Calculated properties

* GaAs (space group F-43m), Sn on Ga's site at the Ga core of the perfect 60° dislocation, Burgers vector 1/2⟨110⟩, line along ⟨110⟩, glide plane (111), core structure: glide set, with a 5/7 ring and a single period, one defect per 16.0 Å of line: r2SCAN distance from Sn to its nearest atom (in the bulk, charge +1) 2.60 Å, Löwdin charge of Sn (in the bulk, charge +1) 0.50 e
* the reaction cyclo[C(CC)CHCHCHCH]* → cyclo[C(CC)CCHCHCH]* + H* on Al/Ru-terminated RuAl(110): r²SCAN+rVV10//rev-vdW-DF2 (remark: not checked against measurements; the slab's lower magnetic state isn't used) reaction energy (each species adsorbed separately) -0.19 eV
* non-crystalline CaMgSi2O6, one triplet O2 molecule, at one cell's bottleneck, in a ring of 2 Ca, 1 Mg, 4 Si and 7 O atoms, centred 2.2 Å from the nearest atom of the undisturbed glass, closest contact O to O 2.40 Å: r²SCAN+rVV10 (remark: not checked against measurements; a learned potential made the glass; bonds of the glass change; the search can miss sites where the gas takes an electron or reacts) barrier to permeation (highest point of the easiest path through the glass, relative to the free gas) 1.24 eV, barrier to diffusion (highest point of the easiest path through the glass, relative to the lowest site) 1.58 eV, zero-point correction to the barrier to permeation 0.05 eV
* (0001)-oriented wurtzite Al0.67Sc0.33N between shorted (110)-oriented molybdenum electrodes, 8 cation planes thick, ordered alloy with zigzag chains of the rarer cation, bcc Mo strained to fit the film, single domain, with In in place of all the outermost cations at its top interface, at the bottom electrode: RPBE on r²SCAN+rVV10 geometries (remark: the same calculation in r2SCAN+rVV10 missed its lab check; an interface reacted; includes any change in the interface's bonding) change in the electron barrier on polarization switching (pointing away from the electrode minus toward it) -0.45 eV
* reaction Ir(MeCp)(cod)* → Ir(cyclo[CCH2CH2CHCHCH2CH2CH])(MeCp)* + H* on Ir(211) precovered with 7.7 CO per nm², 1.82 nm² cell, cod: 1,5-cyclooctadiene: harmonic transition-state theory on RPBE//rev-vdW-DF2 (remark: may be too fast, as any rise to the separated fragments isn't counted) log10 of the reaction probability per collision from the gas (300 °C, if the layer doesn't block it) -53.7
* Ta at the Σ27(115)[1-10] STGB in fcc Cu, substituting on the most open Cu site, one solute atom per 1.00 nm²: r2SCAN (remark: this method missed its lab check) segregation energy from a substitutional site in bulk Cu (negative if bound) -0.57 eV
* bilayer of GaSe-type GaInS2 (S-Ga-In-S from the bottom) on GaSe midway between AbbA BccB and AbbA CaaC stacking, sites lettered from the bottom, anions in capitals, strained to a common lattice: HSE06-D3(BJ) on r²SCAN+rVV10 geometries (remark: not checked against measurements) electrostatic potential step (vacuum above minus below) -399.2 mV
* InP, vacancy–Se complex (Va_In–Se_P), charge -1, spin 1/2, about Cs symmetry, nucleus: Se with 3 In at 2.64 to 2.66 Å, part of the defect, 4.17 Å from the atom with the most spin: DD-PBE0 on HSE06 geometries net spin on the atom (in its Voronoi cell) 0.005 electrons
* cubic Pd (space group Fm-3m), magnesium replacing palladium at the pure edge (1/2)⟨110⟩ dislocation, Burgers vector 1/2⟨110⟩, line along ⟨112⟩, glide plane (111), one defect per 9.5 Å of line: PBEsol distance of its best site from the core's centre 1.4 Å
* the reaction HCHO* → HCO* + H* on Rh(111) precovered with 6.0 Cl per nm², 1.01 nm² cell: RPBE//rev-vdW-DF2 activation barrier from the adsorbed reactant 0.36 eV, reverse activation barrier from the separately adsorbed products 0.63 eV, energy of the transition state less that on the clean surface, both relative to the gas 0.60 eV
* beta-Ga2O3 (space group C2/m), Be–Al complex (Be_Ga–Al_Ga), charge 0, spin 1/2, on the Ga site with 4 O at a mean 1.84 Å and the Ga site with 6 O at a mean 2.00 Å, about C1 symmetry, nucleus: Al with 6 O at 1.88 to 2.00 Å, part of the defect, 4.68 Å from the atom with the most spin: HSE06 (remark: the isotropic part lacks core polarization) principal ²⁷Al hyperfine value (smallest in size) -0.19 MHz, principal ²⁷Al hyperfine value (middle in size) -0.25 MHz, principal ²⁷Al hyperfine value (largest in size) 0.34 MHz
* SiH2Cl2 adsorbed on a silicon-terminated C54 TiSi2(111) surface already carrying 1.7 C6H6 per square nanometer, 1.82 nm² cell: r²SCAN+rVV10//rev-vdW-DF2 (remark: the same calculation in rev-vdW-DF2 missed its lab check on clean surfaces; it may split as it lands) adsorption energy (negative if bound) -0.67 eV
* orthorhombic RhSi (space group Pnma), solute Y atoms, rich limits set by the pure elements or spontaneous vacancies, ignoring other compounds: r2SCAN (remark: this method missed its lab check; may not be converged with the cell's size; this route is in doubt) equilibrium activation energy of diffusion by Rh vacancies, from its most stable site (Rh-rich) 6.26 eV, equilibrium activation energy of diffusion by Rh vacancies, from its most stable site (Si-rich) 2.04 eV
* aluminum (111) surface with a quarter of its top-layer atoms replaced by nickel: r²SCAN+rVV10 (remark: the clean slab's structure differs between functionals; the added element's arrangement is assumed) d-band centre of top-layer Ni relative to the Fermi level -1.69 eV
* hexagonal La2O3 (space group P-3m1), Si–N complex (Si_La–N_O), charge 0, at a 4-fold site of O, C1 but nearly Cs symmetry, local vibrational mode: the highest of 5, mainly a stretch of Si-N: r2SCAN (remark: its lab check passed, but had no case like this) isotope shift of the harmonic wavenumber (³⁰Si in place of ²⁸Si at the defect's Si) -9.3 cm-1, isotope shift of the harmonic wavenumber (¹⁵N in place of ¹⁴N at the defect's N) -18.0 cm-1
* H-terminated 3C-SiC(001)-(2×1), reaction Al(CH3)3(g) + H* → Al(CH3)2* + CH4(g) (exchange with a surface group; the two bonds swap partners) at a surface Si atom, 1.52 nm² cell: r²SCAN+rVV10 Al-Si distance at the transition state (a bond that the reaction forms) 2.68 Å, C-H distance at the transition state (a bond that the reaction forms) 1.54 Å, Al-C distance at the transition state (a bond that the reaction breaks) 2.10 Å, Si-H distance at the transition state (a bond that the reaction breaks) 2.00 Å, lower bound on the transition state's imaginary frequency 1261 cm-1
* V_As–H complex near the pseudomorphic In0.5Ga0.5As/InP(001) interface, 0.8 Å into the In0.5Ga0.5As from interface 1: r2SCAN (remark: one site in one model; not checked against measurements) binding energy (positive if bound) relative to a free H atom (charge +1 before and after) 2.04 eV, binding energy (positive if bound) relative to a free H atom (charge 0 before and after) 2.86 eV, binding energy (positive if bound) relative to a free H atom (charge -1 before and after) 2.62 eV, binding energy (positive if bound) relative to a free H atom (charge -2 before and after) 2.68 eV, binding energy (positive if bound) relative to a free H atom (Fermi level at the VBM of In0.5Ga0.5As) 2.42 eV, binding energy (positive if bound) relative to a free H atom (Fermi level at mid-gap of In0.5Ga0.5As) 2.51 eV
* reconstructed clean β-Si3N4(0001), one impact of a neutral 5 eV O atom, incident along the normal, on a line that passes 1.78 Å from N 0.8 Å below the top and 0.46 Å from Si 1.9 Å below the top, slab at 0 K, depths below the host's highest atom, negative above it: r²SCAN molecular dynamics (remark: the total energy wasn't well conserved; one trajectory, not a mean) kinetic energy of the slab (at 1.1 fs) 0.00 eV, kinetic energy of the slab (at 9.1 fs) 0.01 eV, kinetic energy of the slab (at 16.8 fs) 0.03 eV, kinetic energy of the slab (at 24.8 fs) 0.25 eV, kinetic energy of the slab (at 31.3 fs) 1.39 eV, kinetic energy of the slab (at 40.2 fs) 2.33 eV
* reaction Si2H6* → 2 SiH3* on Si-terminated NiSi2(111) precovered with 5.2 CH2CHCH2 per nm², 1.15 nm² cell: optB88-vdW//rev-vdW-DF2 (remark: the same calculation in rev-vdW-DF2 missed its lab check on clean surfaces' barriers; the surface itself rearranges; the layer rearranges into a lower form than its reference; the layer has a lower arrangement that the search missed; counts from the reactant's rearranged layer; the search may have missed a lower arrangement of the layer; no saddle, and the path may rise further) energy of the proposed path's top above the adsorbed reactant 2.90 eV
* pristine (100) face of MgO, ordered monolayer of the carboxylic acid C9H18O2 (R-COOH → RCOO* + H*, R = octyl, H* on a surface anion): optB88-vdW on rev-vdW-DF2 geometries (remark: this kind of calculation missed its lab check) packing density with the lowest energy per molecule (out of 3.25, 3.79 and 4.55) 4.55 molecules/nm²
* clean Mo(110) surface, one impact of a neutral 25 eV Xe atom, incident along the normal, on a line that passes 0.87 Å from Mo at the top and 0.84 Å from Mo 2.1 Å below the top, slab at 0 K, depths below the host's highest atom, negative above it: r²SCAN molecular dynamics (remark: one trajectory, not a mean) kinetic energy of the slab (at 60.9 fs) 10.93 eV, kinetic energy of the slab (at 104.4 fs) 10.43 eV, kinetic energy of the slab (at 187.6 fs) 4.70 eV, kinetic energy of the slab (at 271.6 fs) 7.51 eV, kinetic energy of the slab (at 349.6 fs) 6.12 eV, kinetic energy of the slab (at 421.6 fs) 5.39 eV
* hydroxylated α-Al2O3(0001), with 15.3 bridging OH per nm², reaction O-H* + O-Al(NMe2)2* → (O)2Al(NMe2)* + HNMe2 (later ligand exchange; following O-H* + Al(NMe2)3 → O-Al(NMe2)2* + HNMe2; the grafted Al is bonded to one O and one OH of the surface), 1.37 nm² cell: HSE06-D3(BJ)//r²SCAN+rVV10 (remark: not checked against measurements) reaction energy (to the separated products) 0.40 eV, reaction energy (to the separated products, at the best site found) -0.38 eV, reaction energy (to the adsorbed products, before desorption) -0.35 eV, desorption energy of the gaseous product 0.74 eV
* hydroxylated monoclinic HfO2(-111), with 2.3 terminal OH, 2.3 bridging OH and 2.3 H2O per nm², N atom (in C6H18N3Sn; bonded to 2 C and Sn; accepting an H bond from O) of the adsorbed product of the step O-H* + Sn(NMe2)4 → O-Sn(NMe2)3* + HNMe2, coverage 0.76 per nm²: r²SCAN ΔSCF on r²SCAN+rVV10 geometries (remark: not checked against measurements; the product may have lower forms) core-level N 1s binding-energy shift (relative to N bonded to 2 C and Sn in gaseous Sn(NMe2)4) -0.81 eV, initial-state part of the N 1s shift (relative to N bonded to 2 C and Sn in gaseous Sn(NMe2)4) 0.19 eV, final-state (screening) part of the N 1s shift (relative to N bonded to 2 C and Sn in gaseous Sn(NMe2)4) -1.00 eV
* the gas-phase abstraction Rh(MeCp)(chd) + F → Rh(cyclo[C(CH2)CHCHCHCH])(chd) + HF, chd: 1,3-cyclohexadiene: r²SCAN-D4//ωB97X-D3(BJ) (remark: the same calculation in ωB97M-V missed its lab check on transition metals' reaction enthalpies) reaction enthalpy at 298 K -195.4 kJ/mol